DFT results

Formula	Symmetry	Case	Method	Remark	Smallest-magnitude principal value of the ¹³C hyperfine tensor [MHz]	Intermediate-magnitude principal value of the ¹³C hyperfine tensor [MHz]	¹³C hyperfine tensor eigenvalue with the largest absolute value [MHz]	Core-polarization contribution to the ¹³C isotropic hyperfine coupling constant [MHz]
4H-SiC	P63mc, hexagonal	C–N defect pair (C_i–N_i), 4H polytype, charge 0, spin 1/2, about C1 symmetry, nucleus: C with 2 C at 1.43 to 1.50 Å and 1 Si at 1.72 Å, part of the defect and with the most spin	HSE06	this charge is never the stable one	4.29	5.51	157	-59.0
C	Fd-3m	vacancy of C next to interstitial H, charge -1, spin 1, about C3v symmetry, nucleus: C with 4 C at 1.50 to 1.55 Å, 1.5 Å from the atom with the most spin, mean of 6 alike	HSE06	-	-4.40	-7.40	-7.84	0.60